First-principles data

r2SCAN + Landauer transport gives Al at the (114)[1-10] Σ9 STGB of bcc W (W-site substitution, solute areal density 4.69 nm⁻²) (remark: this method missed its lab check on pure metals' clean boundaries; may not be converged) a Δγ$_{GB}$ (specific resistance change from the clean GB) of 0.47 fΩ m², an area-specific resistance of 1.79 fΩ m², a mean electron reflectance of 60.9 % and a Landauer–Büttiker conductance per unit area of 0.3401 ×10¹⁵ S/m². r2SCAN + Landauer transport predicts that Ru at the Σ9 symmetric tilt GB in fcc Ir with boundary plane (114) and tilt axis [1-10] (Ir-site substitution, solute areal density 3.19 nm⁻²) (remark: this method missed its lab check on pure metals' clean boundaries; a lower structure may exist; the solute hardly binds there; the solute's site lies off the boundary plane; may not be converged) has a Δγ$_{GB}$ (specific resistance change from the clean GB) of 0.012 fΩ m², an area-specific resistance of 0.562 fΩ m², a mean electron reflectance of 53.5 % and a Landauer–Büttiker conductance per unit area of 0.9531 ×10¹⁵ S/m².